* gas-phase reaction HfCp2Me2 + NH3 → HfCpMe2(NH2) + CpH: transition-state theory on CCSD(T)//PBE0-D3(BJ) (remark: not checked against measurements; the barrier from the reactants' complex may be much higher) log10 of the reaction frequency per molecule (s⁻¹) in 100 Pa of co-reactant at 200 °C -13.6, log10 of the reaction frequency per molecule (s⁻¹) in 100 Pa of co-reactant at 300 °C -10.8, log10 of the reaction frequency per molecule (s⁻¹) in 100 Pa of co-reactant at 400 °C -8.7